{"formula": "AlN: AlN with 2 O added and 3 N removed, in charge state +2, structure f0d796", "xc": "r2SCAN", "energy relative to the starting structure [eV]": -1.33}